Computed values

* reaction CN* → C* + N* on Si-terminated HfSi(210) (axes b < c < a): rev-vdW-DF2 (remark: this method missed its lab check; the surface itself rearranges) ETS − EIS, with the adsorbed reactant as initial state 0.79 eV
* dissociation of adsorbed CH3OH to adsorbed CH2OH and H on Mo(321) with 1.8 preadsorbed acetylacetonate ligands per nm², 1.67 nm² cell, acac: acetylacetonate: rev-vdW-DF2 (remark: this method missed its lab check on clean surfaces' barriers; the layer has a lower arrangement that the search missed) ETS − EIS, with the adsorbed reactant as initial state 0.74 eV, activation barrier for the back reaction starting from separately adsorbed products 1.40 eV
* the reaction Ir(CH2CH)(acac)* → Ir(acac)* + CH2CH* on Ir(100), acac: acetylacetonate: RPBE//rev-vdW-DF2 ETS − EIS, with the adsorbed reactant as initial state 0.55 eV
* reaction AlH3(N(CH3)3)* → AlH3* + N(CH3)3* on Al/Ni-terminated NiAl(110) precovered with 3.0 (EtCp) per nm², cell cross-section 1.64 nm^2: optB88-vdW//rev-vdW-DF2 (remark: the same calculation in rev-vdW-DF2 missed its lab check on clean surfaces' barriers; the layer rearranges into a higher form than its reference, and a lower one may exist; only an estimate, as no saddle converged) ETS − EIS, with the adsorbed reactant as initial state 0.74 eV
* the reaction Al(CH3O)(CH3)* → Al(CH3O)* + CH3* on Al-terminated D023-ZrAl3(110): r2SCAN+rVV10//rev-vdW-DF2 (remark: the same calculation in rev-vdW-DF2 missed its lab check) ETS − EIS, with the adsorbed reactant as initial state 0.94 eV
* reaction N2O* → N2* + O* on Ru(0001) precovered with 0.6 p-cymene per nm², 1.59 nm² cell, cymene: p-cymene: rev-vdW-DF2 (remark: this method missed its lab check on clean surfaces' barriers) ETS − EIS, with the adsorbed reactant as initial state 0.12 eV, activation barrier for the back reaction starting from separately adsorbed products 2.95 eV
* the reaction SiH3CH3* → CH3* + SiH3* on Co/Si-terminated CoSi(100) precovered with 3.4 CO per nm², 1.17 nm² cell: optB88-vdW//rev-vdW-DF2 (remark: the same calculation in rev-vdW-DF2 missed its lab check on clean surfaces' barriers) ETS − EIS, with the adsorbed reactant as initial state 1.08 eV, activation barrier for the back reaction starting from separately adsorbed products 1.16 eV, apparent activation energy relative to the gas-phase reactant -0.25 eV
* the reaction CH3CH(CH3)N* → CH3C(CH3)N* + H* on Al/Cu-terminated η2-CuAl(001) (axes b < c < a): r2SCAN+rVV10//rev-vdW-DF2 (remark: the same calculation in rev-vdW-DF2 missed its lab check) ETS − EIS, with the adsorbed reactant as initial state 0.31 eV
* the reaction SiH2I2* → SiHI2* + H* on Si-terminated C54-TiSi2(111) precovered with 5.9 I per nm², 1.36 nm² cell: optB88-vdW//rev-vdW-DF2 (remark: the same calculation in rev-vdW-DF2 missed its lab check on clean surfaces' barriers; the layer has a lower arrangement that the search missed; the surface itself rearranges; only an estimate, as no saddle converged) ETS − EIS, with the adsorbed reactant as initial state 1.43 eV, apparent activation energy relative to the gas-phase reactant 0.77 eV
* formation of Rh(CH2CHCH)(CO)2* and H* from Rh(CH2CHCH2)(CO)2* on the Al/Rh-terminated RhAl(110) slab at an initial coverage of 15.8 Rh* per nm², cell cross-section 1.01 nm^2: RPBE//rev-vdW-DF2 (remark: it may split as it lands) ETS − EIS, with the adsorbed reactant as initial state 0.49 eV
* loss of one Cl atom from adsorbed RhCl3 to the Rh(111) surface, leaving RhCl2* and Cl*, at an oxygen precoverage of 9.9 atoms per nm², cell cross-section 1.01 nm^2: r2SCAN+rVV10//rev-vdW-DF2 (remark: the same calculation in rev-vdW-DF2 missed its lab check on clean surfaces' barriers; the layer rearranges into a higher form than its reference, and a lower one may exist; the search may have missed a lower arrangement of the layer; the slab's lower magnetic state isn't used) ETS − EIS, with the adsorbed reactant as initial state 0.66 eV, activation barrier for the back reaction starting from separately adsorbed products 0.42 eV, apparent activation energy relative to the gas-phase reactant -2.11 eV
* *CH3N(CH3)CH2CH2NCH3 → *CH3N(CH3)CH2CHNCH3 + *H on Ni2Al3(10-11) (Al-terminated): RPBE//rev-vdW-DF2 ETS − EIS, with the adsorbed reactant as initial state 1.42 eV
* the reaction Al(N(CH3)2)3* → Al(N(CH3)2)2* + N(CH3)2* on Al-terminated RuAl(100) precovered with 22.3 Ru per nm², 1.61 nm² cell: r2SCAN+rVV10//rev-vdW-DF2 (remark: the same calculation in rev-vdW-DF2 missed its lab check on clean surfaces' barriers; the program warned about an electronic state; the search may have missed a lower arrangement of the layer) ETS − EIS, with the adsorbed reactant as initial state 0.74 eV, apparent activation energy relative to the gas-phase reactant -4.10 eV, transition-state destabilization relative to the clean surface, both energies referenced to the gas (positive = less stable) -1.92 eV
* TiCl(ads) → Ti(ads) + Cl(ads) on mixed Si/Ti-terminated Ti5Si3(0001): optB88-vdW//rev-vdW-DF2 (remark: the same calculation in rev-vdW-DF2 missed its lab check) ETS − EIS, with the adsorbed reactant as initial state 0.46 eV
* reaction Pt(CH2CHCH2)2* → Pt(CH2CHCH2)(CH2CHCH)* + H* on Si-terminated PtSi(011) (axes b < a < c) precovered with 3.8 N(CH3)2 per nm², cell cross-section 1.58 nm^2: optB88-vdW//rev-vdW-DF2 (remark: the same calculation in rev-vdW-DF2 missed its lab check on clean surfaces' barriers) ETS − EIS, with the adsorbed reactant as initial state 1.55 eV, apparent activation energy relative to the gas-phase reactant -0.46 eV
* Ta(CH3O)4(NH3)* → Ta(CH3O)3(NH3)* + CH3O* on TaN(10-11) (ε phase, N-term.): r2SCAN+rVV10//rev-vdW-DF2 (remark: the same calculation in rev-vdW-DF2 missed its lab check; the barrier may be too low, as DFT didn't follow the whole path) ETS − EIS, with the adsorbed reactant as initial state 0.41 eV